Compound  Case  Method  Remark  Result
a-InZnO (In:Zn = 1:2)  O atom (bonded to 3 In and 1 Zn at 1.90 to 2.21 Å), defect-free, quenched sample 5  r2SCAN with semicore states  such values missed their lab check; a learned potential made the glass  quadrupole coupling C_Q of ¹⁷O -2.40 MHz
In₂O₃ in the amorphous state  O atom (bonded to 4 In; 3.50 Å from the defect) at interstitial H (charge +1; as a hydroxyl; nearest metals In at 2.7 Å, In at 2.7 Å, In at 2.7 Å, In at 3.2 Å and In at 3.8 Å)  r2SCAN  such values missed their lab check; a learned potential made the glass; the structure isn't a minimum in HSE06  quadrupole coupling C_Q of ¹⁷O 2.28 MHz; field-gradient asymmetry η 0.59
amorphous InGaZnO_x (In/Ga/Zn molar ratio 1/1/4)  O atom (bonded to 2 In and 2 Zn; 3.08 Å from the defect) at an O vacancy holding one H (charge +1; as H on metal; the missing O was bonded to 1 Ga and 2 Zn; nearest metals Ga at 1.8 Å, Zn at 2.1 Å, Zn at 2.8 Å, Zn at 3.2 Å and Zn at 3.3 Å)  LAK on r2SCAN geometries  such values missed their lab check; a learned potential made the glass; the sign means little, as η is near 1  quadrupole coupling C_Q of ¹⁷O -2.37 MHz
amorphous InGaZnO_x (In/Ga/Zn molar ratio 1/3/6)  O atom (bonded to 2 Ga and 1 Zn; 3.52 Å from the defect) at an O vacancy (charge 0; the missing O was bonded to 4 Zn; nearest metals Zn at 1.6 Å, Zn at 1.8 Å, Zn at 1.8 Å, Zn at 2.9 Å and Zn at 3.1 Å)  r2SCAN  such values missed their lab check; a learned potential made the glass  quadrupole coupling C_Q of ¹⁷O 5.32 MHz; field-gradient asymmetry η 0.78
a-GaZnO (Ga:Zn = 1:1)  O atom (bonded to 4 Zn at 1.91 to 2.05 Å), defect-free, quenched sample 7  r2SCAN with semicore states  such values missed their lab check; a learned potential made the glass  quadrupole coupling C_Q of ¹⁷O 2.21 MHz
amorphous InGaZnO_x (In/Ga/Zn molar ratio 2/1/3)  O atom (bonded to 2 In and 2 Zn at 2.03 to 2.15 Å), defect-free, quenched sample 5  r2SCAN with semicore states  such values missed their lab check; a learned potential made the glass  quadrupole coupling C_Q of ¹⁷O 2.20 MHz
a-GaZnO (Ga:Zn = 2:1)  O atom (bonded to 3 Ga; 2.22 Å from the defect) at an O vacancy with one H 2.6 Å away (charge -1; as H on metal; the missing O was bonded to 3 Ga; the metals nearest to the vacant site are Ga at 1.4 Å, Ga at 1.6 Å, Ga at 2.2 Å, Ga at 3.4 Å and Zn at 3.4 Å)  LAK on r2SCAN geometries  such values missed their lab check; a learned potential made the glass; metals trap two of the electrons  quadrupole coupling C_Q of ¹⁷O 5.78 MHz
a-InZnO (In:Zn = 1:3)  O atom (bonded to 1 In and 3 Zn; 3.20 Å from the defect) at interstitial H (charge -1; as H on metal; nearest metals Zn at 1.6 Å, Zn at 2.4 Å, Zn at 2.4 Å, Zn at 2.7 Å and Zn at 3.2 Å)  LAK on r2SCAN geometries  such values missed their lab check; a learned potential made the glass; usually not the lowest form at this charge; includes a lasting rearrangement of the glass  quadrupole coupling C_Q of ¹⁷O -1.32 MHz